DFT results

- tetragonal ordered AlAs₀.₅Sb₀.₅ (P-4m2, No. 115), neutral Sb-on-As antisite, 32-atom cell, from the pure elements: SCAN (remark: doubtful: it includes the strain energy of another functional's geometry) formation energy 0.6 eV